α-cristobalite SiO2(101) with 4.9 single silanols per nm², after adding 2.5 HF per nm², one impact of a neutral 50 eV Ar atom, incident along the normal, aimed at a point 0.1 Å from the highest Si atom, on a line that passes 0.65 Å from F 0.4 Å above the top and 0.10 Å from Si 1.1 Å below the top, slab at 0 K, depths below the host's highest atom, negative above it by r2SCAN molecular dynamics (remark: one trajectory, not a mean) => distance between the projectile and the closest atom at time 0.8 fs 3.24 Å, distance between the projectile and the closest atom at time 5 fs 2.60 Å, distance between the projectile and the closest atom at time 9.2 fs 1.99 Å, distance between the projectile and the closest atom at time 13.4 fs 1.51 Å, distance between the projectile and the closest atom at time 16.1 fs 1.42 Å, distance between the projectile and the closest atom at time 19.2 fs 1.60 Å
Si(100)-(2×1), with one H on each dimer atom, one impact of a neutral 25 eV Kr atom, incident along the normal, aimed at a point 0.1 Å from the highest Si atom, on a line that passes 0.58 Å from H 1.4 Å above the top and 0.10 Å from Si at the top, slab at 0 K, depths below the host's highest atom, negative above it by r2SCAN molecular dynamics (remark: one trajectory, not a mean) => distance between the projectile and the closest atom at time 48.9 fs 1.86 Å, distance between the projectile and the closest atom at time 66.6 fs 2.61 Å, distance between the projectile and the closest atom at time 148 fs 2.91 Å, distance between the projectile and the closest atom at time 268.8 fs 2.49 Å, distance between the projectile and the closest atom at time 322.9 fs 2.38 Å, distance between the projectile and the closest atom at time 395.4 fs 3.43 Å
uncovered Al(100) substrate, one impact of a neutral 25 eV Ar atom, incidence ⊥ surface, two top-layer Al atoms 1.06 and 1.96 Å off the incident axis, slab T = 0 K, depth from the top host atom (+ below, − above) by r2SCAN molecular dynamics (remark: one trajectory, not a mean) => distance between the projectile and the closest atom at time 36 fs 2.03 Å, distance between the projectile and the closest atom at time 49.9 fs 2.14 Å, distance between the projectile and the closest atom at time 131.7 fs 3.22 Å, distance between the projectile and the closest atom at time 201.9 fs 3.59 Å, distance between the projectile and the closest atom at time 229.1 fs 3.71 Å, distance between the projectile and the closest atom at time 283.7 fs 4.24 Å